Simulation summary

DFT (PBEsol) gives a 2D slab of SnHf2Se6 an E_vac − E_CBM of 5.35 eV.
PET-OMAD-S (machine-learned potential) gives triclinic ordered Sn0.0625Ge0.3125Si0.625 (P1) a cell volume per atom of 21.5 Å^3/atom.